{"formula": "ZrFeP (zirconium iron phosphide)", "sg": "P-62m", "xc": "r2SCAN", "density ρ [g/cc]": 6.80, "decomposition energy (negative if stable) [meV per atom]": 22, "crystal binding energy relative to isolated atoms [eV atom⁻¹]": 5.60, "total DOS at the Fermi energy [per eV per atom]": 0.33}